Computed values

| Formula | Space group | Case | Theory | Result |
|---|---|---|---|---|
| trigonal SiBi4Te7 | P-3m1, No. 164 | external pressure of 2 GPa | r2SCANh | calculated smallest valence-to-conduction band gap at the same k-point 0.861 eV |
| tetragonal Li4UO5 | I4/m, No. 87 | +2.25% (001) biaxial strain, out-of-plane dimension fixed | hybrid DFT (HSE06) | calculated smallest valence-to-conduction band gap at the same k-point 4.239 eV; strain-induced change in total energy 4.535 meV per atom; direction-averaged in-plane stress σ_ip (positive for tension) 2.804 GPa |
| monoclinic CdZrSi2O7 | C2, No. 5 | -4.5% [100] uniaxial strain, lateral dimensions fixed | hybrid DFT (HSE06) | calculated smallest valence-to-conduction band gap at the same k-point 5.847 eV; directionally averaged hole effective mass (harmonic mean) 2.133 mₑ; strain-induced change in total energy 23.04 meV per atom; σ (uniaxial, tension positive) -13.40 GPa |
| rhombohedral Ge4Sb2S7 | R-3m, No. 166 | uniaxial strain ε = -2% along [1-100] | vdW-DF-cx | calculated smallest valence-to-conduction band gap at the same k-point 0.342 eV |
| monoclinic ordered ZnSi0.25Ge0.75O3 | Cm, No. 8 | - | hybrid DFT (HSE06) | calculated smallest valence-to-conduction band gap at the same k-point 4.752 eV |
| rhombohedral AsCl3 | R-3, No. 148 | external pressure of 8 GPa | HSE06+D3 | calculated smallest valence-to-conduction band gap at the same k-point 4.320 eV |
| monoclinic ordered WTe0.75Se1.25 | Cm, No. 8 | - | r2SCAN+D3(BJ) | calculated smallest valence-to-conduction band gap at the same k-point 1.190 eV |
| trigonal BaGe4O9 | P321, No. 150 | +1.6% (11-20) biaxial strain, out-of-plane dimension fixed | DFT (r2SCAN) | calculated smallest valence-to-conduction band gap at the same k-point 3.845 eV |